optB88-vdW gives lead(IV) sulfide (PbS2) [Pnnm, orthorhombic] (remark: without LO-TO splitting) a highest zone-center phonon frequency of 454 cm⁻¹.